{"formula": "Tl5Cl9", "sg": "R-3c", "case": "at 6 GPa", "xc": "GGA-PBEsol", "mean electron mass [electron masses]": 0.31}
{"formula": "Y2CdSe4", "sg": "P3m1", "case": "at 1 gigapascals", "xc": "GGA-PBEsol", "mean electron mass [electron masses]": 0.75}
{"formula": "YSeH", "sg": "P-6m2", "case": "(0001)-plane biaxial strain: +1.5%", "xc": "mBJ+SOC", "mean electron mass [electron masses]": 0.32}
{"formula": "Ba2TiSnO6", "sg": "P4/mmm", "xc": "LAK", "remark": "doubtful", "mean electron mass [electron masses]": 0.75}
{"formula": "MgCu2O4", "sg": "I4_1/a", "case": "at 1.5 gigapascals", "xc": "revPBE+D3(BJ)", "mean electron mass [electron masses]": 2.31}
{"formula": "ZrSiO4 (zirconium orthosilicate)", "sg": "Pnc2", "case": "with the lattice vectors of ZrTiO4", "xc": "WC", "mean electron mass [electron masses]": 1.14}
{"formula": "GaAl2PAs2", "sg": "I-4m2", "case": "at 2 GPa", "xc": "GGA-PBEsol", "mean electron mass [electron masses]": 0.33}
{"formula": "Ge2N2O", "sg": "Cmc2_1", "case": "uniaxial [001] strain of -0.5%", "xc": "GGA-PBEsol", "mean electron mass [electron masses]": 0.32}